Calculated properties

single Cr atom on freestanding 1H-phase WS2 monolayer with two S vacancies on opposite faces at nearest sites, at the saddle point for penetration through the sheet by r²SCAN+rVV10 => out-of-plane distance from the center plane of the sheet 0.43 Å, Bader charge on the Cr atom 0.22 e, closest Cr–W distance 2.12 Å, closest Cr–S distance 2.58 Å, deformation energy, E_def, of the 2D sheet 3.88 eV
single Pd atom on freestanding 1H-phase MoS2 monolayer with two S vacancies on opposite faces at nearest sites, at the site where it adsorbs by r²SCAN+rVV10 (remark: this method missed its lab check) => out-of-plane distance from the center plane of the sheet 2.04 Å
Ta single atom on free-standing 1L h-BN with a four-atom vacancy cluster (one N plus three neighbours) whose 6 rim atoms are substituted by O, at the site where it adsorbs by r²SCAN+rVV10 (remark: this method missed its lab check) => out-of-plane distance from the center plane of the sheet 1.63 Å
Ag adatom on a free-standing 1H-WSe2 monolayer with two neighbouring V_Se2 column vacancies, top and bottom Se missing in each, at the site where it adsorbs by r²SCAN+rVV10 (remark: this method missed its lab check) => out-of-plane distance from the center plane of the sheet 2.17 Å
one Sb atom on free-standing pristine monolayer 1T-PtS2, at the transition state for passing through by r²SCAN+rVV10 => out-of-plane distance from the center plane of the sheet 0.89 Å, Bader charge on the Sb atom 1.26 e, m_Hirshfeld(Sb) 0.03 μB, total magnetisation 1 μB, closest Sb–S distance 2.30 Å, closest Sb–Pt distance 2.44 Å
single In adatom on a free-standing pristine 1H-MoTe2 monolayer, at the saddle point for penetration through the sheet by r²SCAN+rVV10 => out-of-plane distance from the center plane of the sheet 2.32 Å, Bader charge on the In atom 0.56 e, m_Hirshfeld(In) 0.20 μB, total magnetisation 1 μB, closest In–Te distance 2.67 Å, closest In–Mo distance 3.05 Å
Ir adatom on porous free-standing graphene lacking one six-atom ring, with 6 in-plane O atoms taking the place of the rim atoms, at the site where it adsorbs by r²SCAN+rVV10 (remark: this method missed its lab check) => out-of-plane distance from the center plane of the sheet 2.04 Å
one Fe atom on free-standing monolayer 1H-MoS2 with two S vacancies, one in each face and as close as they can be, at the transition state for passing through by r²SCAN+rVV10 => out-of-plane distance from the center plane of the sheet 0.00 Å, Bader charge on the Fe atom -0.22 e, m_Hirshfeld(Fe) 1.79 μB, total magnetisation 2 μB, closest Fe–Mo distance 2.11 Å, deformation energy, E_def, of the 2D sheet 2.89 eV
Rh on free-standing graphene with an O_4 divacancy (O substituting rim carbons), at the minimum-energy position by r²SCAN+rVV10 => out-of-plane distance from the center plane of the sheet 0.23 Å, Bader charge on the Rh atom 0.68 e, closest Rh–C distance 1.85 Å, closest Rh–O distance 1.97 Å